DFT results

## Rb2Cu3RhF12 in R-3m
r2SCAN+U results
average Bader volume of Rb: 29.4 Å^3
average Bader volume of Cu: 9.0 Å^3
average Bader volume of Rh: 10.6 Å^3
average Bader volume of F: 14.8 Å^3

## Bi$_2$NdRb$_3$Se$_6$ in No. 12
r2SCAN+rVV10 results
average Bader volume of Rb: 28.5 Å^3
average Bader volume of Nd: 20.4 Å^3
average Bader volume of Bi: 24.1 Å^3
average Bader volume of Se: 38.0 Å^3

## KCuCm$_2$Se$_4$ in No. 63
r2SCAN+rVV10 results
average Bader volume of K: 20.7 Å^3
average Bader volume of Cu: 14.7 Å^3
average QTAIM atomic volume of Cm: 20.3 Å^3
average Bader volume of Se: 33.5 Å^3

## elemental bismuth in No. 59
r2SCAN+rVV10 results
average Bader volume of Bi: 34.7 Å^3

## carbonyl azide in No. 62
r2SCAN+rVV10 results
average Bader volume of C: 4.2 Å^3
average Bader volume of O: 16.7 Å^3
average Bader volume of N: 13.6 Å^3

## Mn$_3$CaP$_2$ in No. 12
r2SCAN results
average Bader volume of Ca: 14.5 Å^3
average Bader volume of Mn: 13.2 Å^3
average Bader volume of P: 25.8 Å^3

## Hf$_4$Cu$_3$SrO$_{12}$ in No. 204
r2SCAN+U results
average Bader volume of Sr: 14.8 Å^3
average Bader volume of Cu: 10.4 Å^3
average Bader volume of Hf: 9.8 Å^3
average Bader volume of O: 12.4 Å^3

## Am$_2$NpO$_6$ in No. 164
r2SCAN+U results
average Bader volume of Np: 15.2 Å^3
average Bader volume of Am: 15.3 Å^3
average Bader volume of O: 12.0 Å^3

## Pt$_2$LaBa in No. 123
r2SCAN results
average Bader volume of Ba: 25.6 Å^3
average Bader volume of La: 20.1 Å^3
average Bader volume of Pt: 29.8 Å^3

## stannic sulfide in No. 194
r2SCAN+rVV10 results
average Bader volume of Sn: 14.3 Å^3
average Bader volume of S: 30.1 Å^3

## Ca2SnO4 in Cmce
r2SCAN results
average Bader volume of Ca: 12.4 Å^3
average Bader volume of Sn: 9.5 Å^3
average Bader volume of O: 15.1 Å^3

## In$_2$Ag$_5$F$_{12}$ in No. 12
r2SCAN results
average Bader volume of Ag: 18.2 Å^3
average Bader volume of In: 11.6 Å^3
average Bader volume of F: 14.7 Å^3

## Ag$_3$Pt$_9$B$_5$ in No. 189
r2SCAN results
average Bader volume of Pt: 16.4 Å^3
average Bader volume of Ag: 13.7 Å^3
average Bader volume of B: 6.7 Å^3

## Ir2PdZn8 in Cmmm
r2SCAN results
average Bader volume of Ir: 20.2 Å^3
average Bader volume of Pd: 18.8 Å^3
average Bader volume of Zn: 13.0 Å^3

## inverse Heusler CoMn$_2$Si
r2SCAN results
average Bader volume of Mn: 10.4 Å^3
average Bader volume of Co: 11.4 Å^3
average Bader volume of Si: 12.5 Å^3

## Ni2Rh5Pt in I4/mmm
r2SCAN results
average Bader volume of Ni: 10.2 Å^3
average Bader volume of Rh: 14.1 Å^3
average Bader volume of Pt: 16.0 Å^3